Calculated properties

La4IrO7 (space group C2/m), [010] axis strained by -4.5%, remaining dimensions unchanged | r²SCAN | avg. NN distance r_NN: 2.191 Å | distance from oxygen to the closest atom in its first coordination shell: 1.885 Å | longest O bond length in the first coordination shell: 2.509 Å
Mg2Sc6O (space group Fm-3m), under biaxial strain of -3.6% in the (001) plane, other dimensions fixed | r²SCAN | avg. NN distance r_NN: 2.393 Å | distance from magnesium to the closest atom in its first coordination shell: 3.101 Å | longest Mg bond length in the first coordination shell: 3.159 Å
Pb3ZnS4 (space group P4/mmm), in the unit cell of Pb3CdS4 | r²SCAN | avg. NN distance r_NN: 2.642 Å | mean bond length between the Zn site and its 6 nearest neighbours: 2.764 Å
Li8Ge (space group I4/mmm) | r²SCAN (remark: doubtful) | avg. NN distance r_NN: 2.610 Å | lattice parameter a: 8.470 Å | c-axis length: 4.413 Å | mean bond length between the Ge site and its 12 nearest neighbours: 2.786 Å